r2SCAN on HSE06 geometries predicts that a complex of H in an interstitial position and O in an interstitial position (H$_{i}$–O$_{i}$) in beta-Si$_{3}$N$_{4}$ (charge 0, spin 1/2, about C1 symmetry, nucleus: N with 3 Si at 1.74 Å, 2.53 Å from the atom with the most spin) (remark: this charge is never the stable one) has a ¹⁴N nuclear quadrupole coupling constant of -2.30 MHz and a Voronoi spin population of the atom of 0.061 electrons.